compound, symmetry, functional, remark, ΔE_mix vs. P-1 ScSeO₃F and P-1 ScSeO₃Cl [meV atom⁻¹]
Sc2Se2O6ClF, Pm, r²SCAN, doubtful: the cell and its end members may not have kept one structure, 52.74